Simulation summary

With rev-vdW-DF2, we obtain for a neutral Va_{Se} center (site 1 of 4) in TaNbW2Se8 [Pmm2] (cell size N_atoms = 24) a N(E) within ~0.4 eV of E_F of 0.240 states/eV per atom.

With PBEsol, we obtain for ZrTiB4 [Immm] a N(E) within ~0.4 eV of E_F of 0.122 states/eV per atom.

Calculations on Ga substituting for Sn in SnO [Pmmn] (under -1.6% of biaxial strain in the (100) plane, 25% Ga) with MS2 yield a N(E) within ~0.4 eV of E_F of 0.176 states/eV per atom.

Calculations on VMnB [Fmmm] with PBE yield a N(E) within ~0.4 eV of E_F of 0.901 states/eV per atom, a spin polarisation in the vicinity of the Fermi level of 1.66 % and a max. atomic spin moment m_s of 0.307 μB.

With LDA, we obtain for Pt6GeSi2 [P-6] a N(E) within ~0.4 eV of E_F of 0.230 states/eV per atom.

With PBEsol, we obtain for a neutral H_{i} center in delta-molybdenum mononitride [P63mc] (cell size N_atoms = 32) a N(E) within ~0.4 eV of E_F of 0.394 states/eV per atom.

Calculations on a Si_{Ga} center in CdGa2 [P-3m1] (1 in every 18 substituted) with vdW-DF (remark: doubtful) yield a N(E) within ~0.4 eV of E_F of 0.386 states/eV per atom.

With r2SCAN, we obtain for a Pt_{Fe} center in LiFeP [P4/nmm] (1 in every 8 substituted) a N(E) within ~0.4 eV of E_F of 0.360 states/eV per atom.

Calculations on Hf2ZrTi2N5 [I4/mmm] with rSCAN yield a N(E) within ~0.4 eV of E_F of 0.355 states/eV per atom.

With PBEsol, we obtain for a Ta_{Ti} center in Ba2TiRuO6 [Fm-3m] (1 in every 4 substituted) a N(E) within ~0.4 eV of E_F of 0.323 states/eV per atom, a spin polarisation in the vicinity of the Fermi level of -51.12 %, a cell spin magnetic moment of 6.997 μB and a max. atomic spin moment m_s of 0.927 μB.

With r2SCAN, we obtain for Ge3C [R3m] a N(E) within ~0.4 eV of E_F of 0.105 states/eV per atom.

With r2SCAN+D3(BJ)-ATM+SOC, we obtain for HfTiSbP [P63mc] a N(E) within ~0.4 eV of E_F of 0.341 states/eV per atom.